{"compound": "La2Mg3N4", "space_group": "C2/c, no. 15", "method": "DFT (r2SCAN)", "ΔEf [eV/atom]": -1.1}
{"compound": "Ru2O5", "space_group": "C2/c, no. 15", "system": "bands: r2scan", "method": "constrained RPA (on r2SCAN's bands without spin)", "U_cRPA (frontier d bands) [eV]": 2.0, "Hund's exchange JH of the frontier d bands from constrained RPA [eV]": 0.23, "cRPA U/W ratio of the frontier d bands": 0.61, "interionic electron-transfer cost normalised to the hopping-induced spread of the orbitals": 0.67}
{"compound": "PS3", "space_group": "C2", "method": "r2SCAN+rVV10", "ΔEf [eV/atom]": -0.1}
{"compound": "Fe2VSi", "space_group": "Fm-3m", "method": "DFT (r2SCAN)", "bulk modulus B0 [GPa]": 208}
{"compound": "Cs2FeAuCl6", "space_group": "I4/mmm", "method": "r2SCAN+U+rVV10", "net spin moment [μB per atom]": 0.0}
{"compound": "FeIn2SiSe6", "space_group": "P21212, no. 18", "method": "r2SCAN+rVV10", "calculated VBM–CBM gap [eV]": 0.5}
{"compound": "V5As2Se4", "space_group": "Pnnm, no. 58", "method": "r2SCAN+rVV10", "net spin moment [μB per atom]": 0.0}
{"compound": "Ba2NiAlN3", "space_group": "Pmc21, no. 26", "method": "DFT (r2SCAN)", "ΔEf [eV/atom]": -0.8}